We ran r2SCAN+rVV10 on the etch step (*N)2SiF2 + H2O(g) → (*N)SiF2(OH) + *NH (H2O breaking the Si-N back bond; once the site has reacted with 1 HF; the site also has a dative bond to *NH2) on β-Si3N4(0001) with 6.0 OH and 6.0 NH per nm² (1.50 nm² cell) (remark: the surface is metastable, as it has a lower form) and found that its shift in the cell's outward dipole moment in the adsorbed-product state, referenced to the surface before the step is -0.03 e Å.
When the etch step (*Si)Ge(OH)3 + HF(g) → *SiH + GeF(OH)3(g) (HF breaking the last Ge-Si back bond) on Si(111), with one H on each top Si atom (1.15 nm² cell) is calculated with r2SCAN+rVV10, the Δμ⊥ per cell (initial surface → TS, outward positive) is -0.16 e Å, the net charge on the reacting Si atom at the transition state from Hirshfeld population analysis is 0.04 e, the net charge on the reacting Ge atom at the transition state from Hirshfeld population analysis is 0.54 e, the net charge on the reacting F atom at the transition state from Hirshfeld population analysis is -0.23 e, the net charge on the reacting H atom at the transition state from Hirshfeld population analysis is 0.01 e and the outward surface dipole change per cell from before to after the step, with any gas-phase product removed is 0.07 e Å.
We ran r2SCAN+rVV10 on the etch step (*O)2SiF2 + HF(g) + NH3(g) → (*O)SiF3 + *OH + NH3(g) (HF breaking the Si-O back bond, with NH3 as the proton's relay) on SiO2 (amorphous, F coverage 4.1 nm⁻²) (Si site with initial bond lengths Si-F 1.56, 1.58 Å and Si-O 1.60, 1.61 Å, breaking the 1.61 Å bond, 1.45 nm² cell) (remark: one patch of a glass that a learned potential made; one site of one small amorphous model; the saddle covers only a later part of the step; the surface is metastable, as it has a lower form) and found that its Δμ⊥ per cell (initial surface → TS, outward positive) is 0.37 e Å.
We ran r2SCAN+rVV10 on the reaction GaCH3(g) → GaCH3* (adsorption of a growth species) on clean (11-20)-oriented AlN surface (lateral cell size 1.07 nm²) and found that its change in the cell's outward dipole (with the molecule adsorbed, from the slab before adsorption) is 0.17 e Å.
We ran r2SCAN+rVV10 on the reaction Si2H6(g) + H* → SiH3* + SiH4(g) (exchange with a surface group; the molecule's Si atom bonds to the surface group's H atom, and the rest of the molecule stays on the surface) at a surface P atom on InP (001) 2x2 with H surface termination (one H on each dimer, 1.39 nm² cell) and found that its Δμ⊥ per cell (TS minus unreacted surface, positive toward vacuum) is -0.17 e Å, its Hirshfeld charge Q_Hirsh (reacting P, TS) is -0.08 e, its Hirshfeld charge Q_Hirsh (reacting H, TS) is -0.04 e and its Δμz per cell (z outward, surface after the step minus surface before, any gaseous product removed) is 0.05 e Å.
When the etch step (*Si)Si(OH)3 + H2O(g) → *SiH + Si(OH)4(g) (H2O breaking the last Si-Si back bond; once the site has reacted with 2 H2O) on Si0.5Ge0.5(100)-(2×1):H (one H per dimer atom) (Si site with initial bond lengths Si–O 1.63, 1.64, 1.65 Å and Si–Si 2.36 Å, 2.36 Å bond cleaved, 1.22 nm² cell) is calculated with r2SCAN+rVV10 (remark: may include the relief of strain in an etched pit; one random arrangement of the alloy), the outward surface dipole change per cell from before to after the step, with any gas-phase product removed is 0.06 e Å.
We ran r2SCAN+rVV10 on the etch step (*Ge)3GeH + H2O(g) + H2O(g) → (*Ge)3Ge(OH) + H2(g) + H2O(g) (H2O replacing H, with a second H2O as the proton's relay) on Ge(111):H (1 H per top Ge) (1.25 nm² slab model) and found that its Δμ⊥ per cell (initial surface → TS, outward positive) is 0.06 e Å, its net charge on the reacting Ge atom at the transition state from Hirshfeld population analysis is 0.16 e and its outward surface dipole change per cell from before to after the step, with any gas-phase product removed is -0.05 e Å.
We ran r2SCAN+rVV10 on a neutral N atom on Si's site in H-terminated 4H-SiC(000-1) (lateral cell size 0.98 nm²) (remark: includes a rearrangement of the surface; the dopant has lost some of that site's bonds) and found that its change in the cell's outward dipole (with N in the second atomic layer, from the slab with N in the sixth atomic layer) is -0.03 e Å and its change in the cell's outward dipole (with N in the fourth atomic layer, from the slab with N in the sixth atomic layer) is -0.02 e Å.
When a neutral C atom on Si's site in clean Si(001)-2×1, strained by −3.0% in its plane (lateral cell size 2.22 nm²) is calculated with r2SCAN+rVV10, the change in the cell's outward dipole (with C in the top atomic layer, from the slab with C in the ninth atomic layer) is 0.05 e Å, the change in the cell's outward dipole (with C in the second atomic layer, from the slab with C in the ninth atomic layer) is -0.03 e Å, the change in the cell's outward dipole (with C in the third atomic layer (between the dimer rows), from the slab with C in the ninth atomic layer) is -0.04 e Å, the change in the cell's outward dipole (with C in the fourth atomic layer (between the dimer rows), from the slab with C in the ninth atomic layer) is -0.02 e Å, the change in the cell's outward dipole (with C in the fourth atomic layer (under a dimer row), from the slab with C in the ninth atomic layer) is 0.01 e Å and the change in the cell's outward dipole (with C in the sixth atomic layer, from the slab with C in the ninth atomic layer) is 0.02 e Å.
We ran r2SCAN+rVV10 on the etch step *Ga + *NH2 + HF(g) → *Ga-F + NH3(g) (HF turning NH2 into NH3; once the site has reacted with 1 HF) on OH/H-terminated GaN(10-10) (one OH per surface Ga, one H per surface N) (0.99 nm² slab model) (remark: the saddle covers only a later part of the step) and found that its Δμ⊥ per cell (initial surface → TS, outward positive) is 0.07 e Å.
We ran r2SCAN+rVV10 on the etch step *ZrF5 + HF(g) → *ZrF5-F + H (on 1 O) (HF splitting its H-F bond) on fluorinated monoclinic ZrO2(-111), with 18.0 F per nm² (1.33 nm² slab model) (remark: a surface atom is also pulled from its site; the surface is metastable, as it has a lower form) and found that its shift in the cell's outward dipole moment in the adsorbed-product state, referenced to the surface before the step is -0.15 e Å.